Computed values

transition-state theory on HSE06-D3(BJ)//r²SCAN+rVV10 predicts that the reaction O-H* + RuO4 → O-RuO3(OH)* at a full inhibitor layer of CF3COOH (bound by CF3COOH + OH* → C2O2F3* + H2O; 3.4 per nm²) on OH-terminated amorphous SiO2 (4.1 OH nm⁻²) (supercell area 1.45 nm², p_gas = 10 Pa) (remark: not checked against measurements; one patch of a glass that a learned potential made; the product can fall back, so it assumes a further step that takes 1 s; the slab has a lower form; with estimated vibrations) has a log10(r_net / s⁻¹) per site at 150 °C, competing reactions neglected of -32.4, a log10(r_net / s⁻¹) per site at 250 °C, competing reactions neglected of -28.6 and a log10(r_net / s⁻¹) per site at 350 °C, competing reactions neglected of -25.9.
transition-state theory on HSE06-D3(BJ)//r²SCAN+rVV10 gives the reaction O-H* + Ru(tmm)(CO)3 → O-Ru(CO)3(tmm·H)* (Ru(tmm)(CO)3 = tricarbonyl(trimethylenemethane)ruthenium) on Co native oxide surface model: wurtzite CoO(0001), 5.7 OH/nm², all bridging (supercell area 1.40 nm², p_gas = 10 Pa) (remark: r2SCAN+rVV10 missed its lab check on sticking probabilities; the product can fall back, so it assumes a further step that takes 1 s; the saddle may be that of another motion; with estimated vibrations) a log10(r_net / s⁻¹) per site at 150 °C, competing reactions neglected of -11.1, a log10(r_net / s⁻¹) per site at 250 °C, competing reactions neglected of -11.6, a log10(r_net / s⁻¹) per site at 350 °C, competing reactions neglected of -11.9 and a log10(r_net / s⁻¹) per site at 450 °C, competing reactions neglected of -12.2.
transition-state theory on ωB97M-V//r²SCAN+rVV10 gives the reaction [C6H7N]* + MoO2Cl2 → [C6H7N]·MoO2Cl2 at a full inhibitor layer of aniline (bound by aniline → aniline*; 0.9 per nm²) on Al2O3 (amorphous, 7.2 surface F per nm²) (supercell area 1.11 nm², p_gas = 10 Pa) (remark: not checked against measurements; one patch of a glass that a learned potential made; the slab has a lower form; with estimated vibrations) a log10(r_net / s⁻¹) per site at 250 °C, competing reactions neglected of -9.1, a log10(r_net / s⁻¹) per site at 400 °C, competing reactions neglected of -6.0 and a log10(r_net / s⁻¹) per site at 550 °C, competing reactions neglected of -4.2.
transition-state theory on optB88-vdW//r²SCAN+rVV10 gives the reaction C4H12NOSi* + H2 → C4H13NOSi + H* at a full inhibitor layer of bis(dimethylamino)dimethylsilane (bound by SiMe2(NMe2)2 + H* → SiC4H12N* + C2H7N; 1.7 per nm²) on amorphous HfO2 with 6.7 OH per nm² (1.19 nm² cell, gas at 10 Pa) (remark: r2SCAN+rVV10 missed its lab check on layers' densities and losses; one patch of a glass that a learned potential made) a log10(r_net / s⁻¹) per site at 150 °C, competing reactions neglected of -23.3, a log10(r_net / s⁻¹) per site at 250 °C, competing reactions neglected of -17.2, a log10(r_net / s⁻¹) per site at 350 °C, competing reactions neglected of -13.1 and a log10(r_net / s⁻¹) per site at 450 °C, competing reactions neglected of -10.2.
transition-state theory on r²SCAN+rVV10 gives the reaction N-H* + MoCl5 → N-MoCl4* + HCl at a full inhibitor layer of 1,2,4-triazole (bound by triazole + NH2* → C2H2N3* + NH3; 3.4 per nm²) on amorphous Si3N4 with 4.3 NH2 and 4.3 NH per nm² (1.16 nm² cell, gas at 10 Pa) (remark: not checked against measurements; its edge-sharing tetrahedra may be unusually reactive; one patch of a glass that a learned potential made; the slab has a lower form; with estimated vibrations) a log10(r_net / s⁻¹) per site at 250 °C, competing reactions neglected of -16.5, a log10(r_net / s⁻¹) per site at 400 °C, competing reactions neglected of -13.2 and a log10(r_net / s⁻¹) per site at 550 °C, competing reactions neglected of -11.2.
transition-state theory on r²SCAN+rVV10 gives the reaction IiPr → C9H15N2* + H* (by C-H scission; IiPr = 1,3-diisopropylimidazol-2-ylidene) on bare (110) face of tungsten (supercell area 1.13 nm², p_gas = 10 Pa) (remark: this method missed its lab check on sticking probabilities; assumes that the H is carried off) a log10(r_net / s⁻¹) per site at 150 °C, competing reactions neglected of 4.3, a log10(r_net / s⁻¹) per site at 250 °C, competing reactions neglected of 4.3, a log10(r_net / s⁻¹) per site at 350 °C, competing reactions neglected of 4.2 and a log10(r_net / s⁻¹) per site at 450 °C, competing reactions neglected of 4.2.
transition-state theory on r²SCAN+rVV10 gives the reaction Si-H* + Si2H6 → Si-SiH2(SiH3)* + H2 on Si(110):H with one Si–H bond per top-layer atom (supercell area 1.25 nm², p_gas = 10 Pa) (remark: this method missed its lab check on sticking probabilities; with estimated vibrations) a log10(r_net / s⁻¹) per site at 150 °C, competing reactions neglected of -26.3, a log10(r_net / s⁻¹) per site at 250 °C, competing reactions neglected of -21.0, a log10(r_net / s⁻¹) per site at 350 °C, competing reactions neglected of -17.4 and a log10(r_net / s⁻¹) per site at 450 °C, competing reactions neglected of -14.7.
transition-state theory on optB88-vdW//r²SCAN+rVV10 predicts that the reaction [C4H11O3P]* + Ru(dmbd)(CO)3 → [C4H11O3P]Ru(dmbd)(CO)2* + CO (Ru(dmbd)(CO)3 = tricarbonyl(2,3-dimethylbutadiene)ruthenium) at a full inhibitor layer of butylphosphonic acid (bound by BuPO3H2 → PC4H10O3* + ½ H2; 5.7 per nm²) on bare Ru(0001) (1.57 nm² cell, gas at 10 Pa) (remark: not checked against measurements; from a constrained structure, not a true saddle; the final products' energy is unknown; the reference layer relaxed to a lower form; with estimated vibrations) has a log10(r_net / s⁻¹) per site at 150 °C, competing reactions neglected of -78.8, a log10(r_net / s⁻¹) per site at 250 °C, competing reactions neglected of -64.3 and a log10(r_net / s⁻¹) per site at 350 °C, competing reactions neglected of -54.4.
transition-state theory on HSE06-D3(BJ)//r²SCAN+rVV10 predicts that the reaction C3H9OSi* + H2O → C3H10OSi + OH* at a full inhibitor layer of (dimethylamino)trimethylsilane (bound by SiMe3(NMe2) + H* → SiC3H9* + C2H7N; 3.4 per nm²) on OH-terminated amorphous TiO2 (4.1 OH nm⁻²) (supercell area 1.46 nm², p_gas = 10 Pa) (remark: r2SCAN+rVV10 missed its lab check on layers' densities and losses; one patch of a glass that a learned potential made) has a log10(r_net / s⁻¹) per site at 150 °C, competing reactions neglected of -4.6, a log10(r_net / s⁻¹) per site at 250 °C, competing reactions neglected of -3.5, a log10(r_net / s⁻¹) per site at 350 °C, competing reactions neglected of -2.8 and a log10(r_net / s⁻¹) per site at 450 °C, competing reactions neglected of -2.3.
transition-state theory on r²SCAN+rVV10 predicts that the reaction RuO4 → RuO4* (between the inhibitors) at a full inhibitor layer of 1,2,4-triazole (bound by triazole → C2H2N3* + ½ H2; 5.4 per nm²) on bare (111) face of copper (supercell area 1.48 nm², p_gas = 10 Pa) (remark: not checked against measurements; a structure isn't fully relaxed; from a constrained structure, not a true saddle; the inhibitors move aside, over an unknown barrier; the top may be a constrained point on the way into the layer; with estimated vibrations) has a log10(r_net / s⁻¹) per site at 150 °C, competing reactions neglected of 2.3, a log10(r_net / s⁻¹) per site at 250 °C, competing reactions neglected of 2.0 and a log10(r_net / s⁻¹) per site at 350 °C, competing reactions neglected of 1.8.
transition-state theory on r²SCAN+rVV10 predicts that the reaction Ru(EtCp)2 → Ru(EtCp)* + EtCp* (Ru(EtCp)2 = bis(ethylcyclopentadienyl)ruthenium) on amorphous Ta2O5 with 4.7 OH per nm² (1.27 nm² cell, gas at 10 Pa) (remark: this method missed its lab check on sticking probabilities; a lower path may exist; one patch of a glass that a learned potential made; the product can fall back, so it assumes a further step that takes 1 s; the slab has a lower form; with estimated vibrations) has a log10(r_net / s⁻¹) per site at 150 °C, competing reactions neglected of -30.8, a log10(r_net / s⁻¹) per site at 250 °C, competing reactions neglected of -26.4, a log10(r_net / s⁻¹) per site at 350 °C, competing reactions neglected of -24.6 and a log10(r_net / s⁻¹) per site at 450 °C, competing reactions neglected of -23.3.
transition-state theory on optB88-vdW//r²SCAN+rVV10 predicts that the reaction C3H9OSi* + H2O → C3H10OSi + OH* at a full inhibitor layer of (dimethylamino)trimethylsilane (bound by SiMe3(NMe2) + H* → SiC3H9* + C2H7N; 2.8 per nm²) on model native oxide of Cu: Cu2O(100), bridging OH coverage 5.6 per nm² (supercell area 1.43 nm², p_gas = 10 Pa) (remark: r2SCAN+rVV10 missed its lab check on layers' densities and losses; no saddle was found) has a log10(r_net / s⁻¹) per site at 150 °C, competing reactions neglected of -3.5, a log10(r_net / s⁻¹) per site at 250 °C, competing reactions neglected of -2.4, a log10(r_net / s⁻¹) per site at 350 °C, competing reactions neglected of -1.7 and a log10(r_net / s⁻¹) per site at 450 °C, competing reactions neglected of -1.1.